DD-PBE0 on HSE06 geometries run on wurtzite GaN (space group P63mc), Li on Ga's site next to Mn on Ga's site, charge -2, spin 2, about Cs symmetry finished: N↑ − N↓ summed over all Ga atoms = 0.12 electrons, N↑ − N↓ summed over all Li atoms = 0.00 electrons, N↑ − N↓ summed over all Mn atoms = 3.81 electrons, N↑ − N↓ summed over all N atoms = 0.08 electrons
HSE06 hybrid DFT run on β-Ga₂O₃, lithium substitutional on gallium complexed with an oxygen vacancy, -1 charge state, total spin 1/2, 3-coordinate O site (average O–Ga distance 1.91 Å) and 6-coordinate Ga site (average Ga–O distance 2.00 Å), approximate point group C1 (remark: this charge is never the stable one) finished: N↑ − N↓ summed over all Ga atoms = 0.62 electrons, N↑ − N↓ summed over all Li atoms = 0.03 electrons, N↑ − N↓ summed over all O atoms = 0.35 electrons
DD-PBE0 on HSE06 geometries run on monoclinic ZrO₂ (space group P2₁/c), gallium substitutional on zirconium complexed with a nitrogen substitutional on oxygen, S = 1/2 center of charge +1 and roughly C1 symmetry, on the O site coordinated by 3 Zr at 2.09 Å on average (remark: this charge is never the stable one) finished: N↑ − N↓ summed over all Ga atoms = 0.00 electrons, N↑ − N↓ summed over all N atoms = 0.78 electrons, N↑ − N↓ summed over all O atoms = 0.22 electrons, N↑ − N↓ summed over all Zr atoms = 0.00 electrons